Simulation summary

| Compound | Symmetry | Theory | Result |
|---|---|---|---|
| Sc3Co7Ni2 | #166 | r2SCAN | mean Bader basin volume (Sc) 10.6 Å³; mean Bader basin volume (Co) 14.2 Å³; mean Bader basin volume (Ni) 13.3 Å³ |
| K5Pu3O12 | #189 | r2SCAN+U | mean Bader basin volume (K) 18.8 Å³; mean Bader basin volume (Pu) 14.5 Å³; mean Bader basin volume (O) 16.2 Å³ |
| C9H14Br2O2 | P-1 | r2SCAN+rVV10 | mean Bader basin volume (C) 7.6 Å³; mean Bader basin volume (H) 6.6 Å³; mean Bader basin volume (O) 13.5 Å³; mean Bader basin volume (Br) 35.2 Å³ |
| Hf2Co3Ru | R-3m | r2SCAN | mean Bader basin volume (Hf) 13.7 Å³; mean Bader basin volume (Ru) 18.6 Å³; mean Bader basin volume (Co) 13.4 Å³ |
| KMnRhCl6 | #149 | r2SCAN+U+rVV10 | mean Bader basin volume (K) 21.6 Å³; mean Bader basin volume (Mn) 11.3 Å³; mean Bader basin volume (Rh) 13.2 Å³; mean Bader basin volume (Cl) 30.2 Å³ |
| Mg2Pt2Al3 | #12 | r2SCAN | mean Bader basin volume (Mg) 6.2 Å³; mean Bader basin volume (Pt) 38.1 Å³; mean Bader basin volume (Al) 10.4 Å³ |
| YbCu3Fe4O12 | #204 | r2SCAN+U | mean Bader basin volume (Yb) 12.1 Å³; mean Bader basin volume (Cu) 9.1 Å³; mean Bader basin volume (Fe) 7.2 Å³; mean Bader basin volume (O) 10.9 Å³ |
| PdTeS | #156 | r2SCAN+rVV10 | mean Bader basin volume (Pd) 16.5 Å³; mean Bader basin volume (Te) 24.4 Å³; mean Bader basin volume (S) 20.3 Å³ |
| Ba3Zn3In8 | #71 | r2SCAN | mean Bader basin volume (Ba) 27.9 Å³; mean Bader basin volume (Zn) 22.3 Å³; mean Bader basin volume (In) 29.5 Å³ |
| 1T-MnSe2 | - | r2SCAN+rVV10 | mean Bader basin volume (Mn) 10.2 Å³; mean Bader basin volume (Se) 26.1 Å³ |
| K3CaV2O8 | C2/m | r2SCAN | mean Bader basin volume (K) 19.4 Å³; mean Bader basin volume (Ca) 11.7 Å³; mean Bader basin volume (V) 7.5 Å³; mean Bader basin volume (O) 17.4 Å³ |
| 1T-CrSe2 | - | r2SCAN+rVV10 | mean Bader basin volume (Cr) 10.1 Å³; mean Bader basin volume (Se) 25.3 Å³ |
| Tl2B4O7 | #2 | r2SCAN | mean Bader basin volume (Tl) 31.8 Å³; mean Bader basin volume (B) 1.4 Å³; mean Bader basin volume (O) 14.8 Å³ |
| Rb2Cd2Po2S | C2/m | r2SCAN+rVV10 | mean Bader basin volume (Rb) 30.1 Å³; mean Bader basin volume (Cd) 23.8 Å³; mean Bader basin volume (Po) 54.2 Å³; mean Bader basin volume (S) 34.4 Å³ |
| C12H9I2N3Pb | #9 | r2SCAN+rVV10 | mean Bader basin volume (Pb) 26.2 Å³; mean Bader basin volume (C) 9.9 Å³; mean Bader basin volume (N) 14.8 Å³; mean Bader basin volume (H) 6.2 Å³; mean Bader basin volume (I) 52.2 Å³ |
| Sc5GeS5 | #12 | r2SCAN | mean Bader basin volume (Sc) 10.6 Å³; mean Bader basin volume (Ge) 28.4 Å³; mean Bader basin volume (S) 27.4 Å³ |
| Zr3Pd3Zn2Al | #38 | r2SCAN | mean Bader basin volume (Zr) 14.5 Å³; mean Bader basin volume (Pd) 23.6 Å³; mean Bader basin volume (Zn) 15.8 Å³; mean Bader basin volume (Al) 10.6 Å³ |
| Pd3SnSb2 | #11 | r2SCAN | mean Bader basin volume (Pd) 18.8 Å³; mean Bader basin volume (Sn) 21.2 Å³; mean Bader basin volume (Sb) 22.3 Å³ |
| Ca2Cu3Zn2 | #12 | r2SCAN | mean Bader basin volume (Ca) 15.1 Å³; mean Bader basin volume (Cu) 20.4 Å³; mean Bader basin volume (Zn) 19.6 Å³ |
| ZrPdCu | #107 | r2SCAN | mean Bader basin volume (Zr) 13.4 Å³; mean Bader basin volume (Pd) 20.0 Å³; mean Bader basin volume (Cu) 15.5 Å³ |
| SrPt2Al4 | Pnma | r2SCAN | mean Bader basin volume (Sr) 16.6 Å³; mean Bader basin volume (Pt) 35.6 Å³; mean Bader basin volume (Al) 10.0 Å³ |
| ScZrPd | P4mm | r2SCAN | mean Bader basin volume (Sc) 12.0 Å³; mean Bader basin volume (Zr) 22.4 Å³; mean Bader basin volume (Pd) 24.9 Å³ |
| Sr5PdPt | #11 | r2SCAN | mean Bader basin volume (Sr) 32.3 Å³; mean Bader basin volume (Pd) 52.7 Å³; mean Bader basin volume (Pt) 53.2 Å³ |
| Ba4SnI4 | #12 | r2SCAN+rVV10 | mean Bader basin volume (Ba) 31.7 Å³; mean Bader basin volume (Sn) 63.0 Å³; mean Bader basin volume (I) 58.5 Å³ |